Simulation summary

Q: What does HSE06 hybrid DFT give for a tetragonal BeZnSn₂As₄(101) slab (space group I4̄) (outermost layer a half-occupied layer of Zn, subsurface As, from the bulk band edges)?
A: The EA is 3.88 eV.

Q: What does r²SCAN with HSE06 band edges give for a native lithium interstitial in orthorhombic LiTaO₃ (lithium metatantalate) (space group Pnma) (under the most favorable growth conditions for the defect)?
A: The defect formation energy with EF halfway between the VBM and CBM is -0.54 eV.

Task: estimate the r2SCAN meta-GGA result for a neutral aluminum vacancy defect in σ-Ta₂Al (space group P4₂/mnm) (2a site (0, 0, 0), Al-rich conditions).
Answer: E_form 3.54 eV

Task: estimate the HSE06 hybrid DFT result for Hf on Ge's site next to interstitial H in α-quartz GeO2 (space group P3121) (remark: the host may rearrange around Hf_Ge–H_i(-1)).
Answer: metastable trap level Et − Ev (0/1-) 3.88 eV and metastable trap depth Ec − Et (0/1-) 1.59 eV